gas-phase dissociative electron attachment e⁻ + Al(OiPr)2 → Al(OiPr) + OiPr⁻; CCSD(T)//ωB97X-D3(BJ) (remark: not checked against measurements); thermochemical threshold energy at 0 K: 1.01 eV